DFT results

[scalar-relativistic MP2] Mg–Cl pair (neutral atoms, isolated), lowest electronic state found, classical scattering by the repulsive part of the potential, by centre-of-mass energy (remark: not checked against measurements): momentum-transfer cross section (at 100 eV) = 2.87 Å², momentum-transfer cross section (at 300 eV) = 1.49 Å², momentum-transfer cross section (at 1000 eV) = 0.686 Å², momentum-transfer cross section (at 3000 eV) = 0.275 Å²
[HSE06+rVV10 on r2SCAN+rVV10 geometries] one Ni atom on free-standing monolayer 1T-PtS2 with two S vacancies, one in each face and as close as they can be (remark: the same calculation in r2SCAN+rVV10 missed its lab check; the empty opening is metastable): binding energy (at its deepest site, against the free atom, positive if bound) = 3.95 eV, energy relative to the free atom (at the transition state for passing through) = -3.28 eV, energy relative to an adatom on the pristine sheet (at its deepest site) = -2.15 eV, energy relative to an adatom on the pristine sheet (at the transition state for passing through) = -1.48 eV
[HSE06] Si, substitutional Sn neighboring C at an interstitial site (Sn_Si–Cᵢ), charge -1, spin 1/2, about Cs symmetry, nucleus: Si with 3 Si at 2.34 to 2.37 Å and 1 Sn at 2.63 Å, 5.78 Å from the atom with the most spin (remark: probably depends on the cell's size; the isotropic part lacks core polarization): principal ²⁹Si hyperfine value (smallest in size) = -85.5 MHz, principal ²⁹Si hyperfine value (middle in size) = -85.9 MHz, principal ²⁹Si hyperfine value (largest in size) = -104 MHz
[HSE06 on r2SCAN+rVV10 geometries] the 180° domain wall on (100) in polar orthorhombic (Pca21) Hf0.5Zr0.5O2, with the tetragonal pattern reversed and the polar layers in register, cations ordered in planes that alternate along c, at +2% biaxial strain across the polar axis (remark: not checked against measurements): wall energy = 406.8 mJ/m², barrier for the whole wall to move one step (with oxygen crossing the cation plane) = 25.4 mJ/m²
[scalar-relativistic r2SCAN] F–Pt pair (neutral atoms, isolated), lowest electronic state found, the interaction energy over the bare nuclei's repulsion (remark: not checked against measurements): screening function (0.25 Å apart) = 0.167, screening function (0.3 Å apart) = 0.129, screening function (0.35 Å apart) = 0.100, screening function (0.4 Å apart) = 0.0795, screening function (0.45 Å apart) = 0.0640, screening function (0.5 Å apart) = 0.0517
[r2SCAN + Boltzmann transport with a constant relaxation time] L21 Ni₂ScAl, r2SCAN structure (remark: this method missed its lab check on Hall coefficients for a constant mean free path): ordinary weak-field Hall coefficient at 295 K (negative if electron-like) = 0.954 ×10⁻¹⁰ m³/C
[HSE06 ΔSCF on r2SCAN+rVV10 geometries] OH-terminated 4H-SiC(0001) (one OH per surface Si atom), surface O atom (bonded to Si, and to Zr of the adsorbate; 0.1 Å above the adsorbate-free surface's top heavy atom) beside reacted Zr(NMe2)4 (turned into C8H26N4Zr (with H2 from the slab, on O)), coverage 1.02 per nm² (remark: its lab check passed, but had no case like this; an idealized termination; other products may be lower): core-level O 1s binding energy (from the vacuum level of the adsorbate-free surface, calibrated to one measured line) = 535.00 eV
[B3LYP-D4/C-PCM] wet chemical oxidation of the Si-Ge bond in SiGe (cluster model Si(GeH₃)₂(OH)-GeH₃) by aqueous H₂O₂, 3 further explicit waters, etchant at 1 mol/L, multistep oxidation (remark: this method missed its lab check; ωB97M-V's barriers for Ge and SiGe are far above those from measured etch rates): Gibbs energy rise at 25 °C (between the two points that set ωB97M-V's barrier) = 81.6 kJ/mol
[ωB97X-D3(BJ)] gaseous GeH2F2⁻, doublet, anion of: difluorogermane: zero-point energy = 0.481 eV, lowest harmonic wavenumber = 169 cm-1, highest harmonic wavenumber = 2018 cm-1
[LAK with a full core hole on r2SCAN geometries] amorphous phase of InGaZnO₄ (3 K/ps quench), O atom (neighbours Ga at 1.86 Å (which has 4 O), Zn at 1.98 Å (5 O), Ga at 2.09 Å (6 O), In at 2.39 Å (3 O); 3.49 Å from the defect) at an O vacancy (charge 0; the missing O was bonded to 1 In, 1 Ga and 2 Zn; nearest metals In at 1.5 Å, Ga at 1.8 Å, Zn at 2.2 Å, Zn at 2.7 Å and Ga at 3.5 Å), 1 eV broadening, energy scale calibrated to ZnO's measured peak (remark: not checked against measurements; a learned potential made the glass; includes a lasting rearrangement of the glass): peak cross-section of the O K-edge absorption (1st of 2 peaks) = 1.15 Mb, peak cross-section of the O K-edge absorption (2nd of 2 peaks) = 0.74 Mb
[LDA] HfO₂:Y,Gd (P21/c monoclinic), Y on 3.12% and Gd on 3.12% of cation sites, compensating vacancies on 1.56% of O sites, stress-free, one quasi-random Hf30YGdO63 cell (remark: not checked against measurements): energy relative to the polar Pca21 phase = -35.4 meV per formula unit
[ωB97M-V//ωB97X-D3(BJ)] gaseous V(vinyl)Cl3, name: trichloro(vinyl)vanadium: V 3d share of the orbital emptied by vertical ionization = 77 %, Cl 3p share of the orbital emptied by vertical ionization = 19 %, root-mean-square radius of the orbital emptied by vertical ionization = 1.3 Å
[ωB97M-V//r2SCAN+rVV10] NiCl₂(101̄4) slab, reaction Ni* + SMe2(g) → Ni(SMe2)* at a top Ni atom (originally bonded to 5 Cl), 1.44 nm² cell (remark: not checked against measurements): reaction energy of the ligand's uptake = -1.13 eV
[r2SCAN] near-interface V_Si in the Si(001)/SiO₂ system, interface model 3, 8.8 Å into the Si from interface 2, at a site bonded to 4 Si (remark: one site in one model; one charge is only metastable; a nearby site is lower; a lower state of another sort isn't counted; the defect moves or rebonds away from this site; the carrier is trapped on other atoms nearby; the same calculation in HSE06 missed its lab check): transition level above valence band of Si (-1/-2) = 0.84 eV
[ωB97M-V//ωB97X-D3(BJ)] homogeneous gas-phase protolytic reaction between SiF₄ and N₂H₄ producing SiF₃NHNH₂ and HF: reaction enthalpy at 298 K = 66.7 kJ/mol, Gibbs energy of reaction at 100 °C and 1 bar = 65.5 kJ/mol, Gibbs energy of reaction at 200 °C and 1 bar = 65.1 kJ/mol, Gibbs energy of reaction at 300 °C and 1 bar = 64.5 kJ/mol, Gibbs energy of reaction at 400 °C and 1 bar = 63.7 kJ/mol
[r2SCAN+rVV10] 5-layer stack of BN in Ab Bc Ab Bc Cb stacking, sites lettered from the bottom, anions in capitals: lattice constant (fixed at the lone layer's) = 2.498 Å
[B3LYP-D4/C-PCM] third transition state in the aqueous cleavage of the Si-O bond of Si(OSiH3)2(OH)-OH (a cluster model of SiO2) by HF with H3O⁺, 3 further explicit waters, etchant at 1 mol/L, its parts already together, associative path; at this point: H transfer: Si-O distance (bond to the leaving group) = 1.691 Å, magnitude of the imaginary frequency = 447 cm-1
[optB88-vdW//r2SCAN+rVV10] Ru(0001)-(2×2)-O (0.25 ML, hcp sites), reaction Ru(EtCp)2 → C14H17Ru* + H* (by C-H scission, with the H going to the surface's O; Ru(EtCp)2 = bis(ethylcyclopentadienyl)ruthenium), 1.01 nm² cell (remark: r2SCAN+rVV10 missed its lab check on barriers; a higher saddle may lie on the way; crowded by its periodic images; the saddle covers only part of the step): activation barrier (from the adsorbed state) = 0.69 eV
[ωB97M-V//ωB97X-D3(BJ)] the gas-phase ion-pair formation e⁻ + NbF → Nb⁺ + F⁻ + e⁻ (remark: not checked against measurements; an atom's spin-orbit lowering may be too small): thermochemical threshold energy at 0 K = 9.13 eV
[RPBE] beta′-CuZn (remark: not checked against measurements): squared Drude plasma energy = 89.3 eV²
[LAK on r2SCAN geometries] amorphous phase of In-Ga-Zn-O with 1:3:2 cation stoichiometry, In atom (bonded to 5 O; 2.27 Å from the defect) at an O vacancy (charge +2; the missing O was bonded to 1 In and 2 Ga; nearest metals Ga at 2.3 Å, In at 2.3 Å, Ga at 2.8 Å, Ga at 3.2 Å and Ga at 3.2 Å) (remark: such values missed their lab check, which had only other elements; a learned potential made the glass): quadrupole coupling C_Q of ¹¹⁵In = -159 MHz
[LAK on r2SCAN geometries] a-In-Ga-O (cation ratio In:Ga = 1:1), 36 In atoms, defect-free, quenched sample 3 (remark: such values missed their lab check, which had only other elements; a learned potential made the glass): mean size of the quadrupole coupling C_Q of ¹¹⁵In (over all) = 210 MHz, mean size of the quadrupole coupling C_Q of ¹¹⁵In (over the 15 bonded to 5 O) = 256 MHz, mean size of the quadrupole coupling C_Q of ¹¹⁵In (over the 21 bonded to 6 O) = 178 MHz
[ωB97M-V/SMD//B3LYP-D4] the aqueous cleavage of the Ge-Si bond of Ge(SiH3)(OH)2-SiH3 (a cluster model of SiGe) by H3PO4, 3 further explicit waters, etchant at 1 mol/L, direct path with no adduct (remark: this method missed its lab check): Gibbs energy of the reactant complex relative to the separated reactants (25 °C) = 14.8 kJ/mol, Gibbs energy of the intermediate relative to the separated reactants (with the bond broken and a new group on the center, 25 °C) = 151.1 kJ/mol, Gibbs energy of the second transition state relative to the separated reactants (2 H transfers, 25 °C) = 158.8 kJ/mol, Gibbs energy of the product complex relative to the separated reactants (25 °C) = -15.3 kJ/mol
[r2SCAN + Boltzmann transport with electron-phonon scattering] CsCl-type YAu (remark: this method missed its lab check on Hall coefficients for a constant mean free path; may not be converged): ordinary weak-field Hall coefficient at 295 K (negative if electron-like) = 0.129 ×10⁻¹⁰ m³/C, phonon-limited Hall mobility at 295 K = 0.49 cm²/(V s)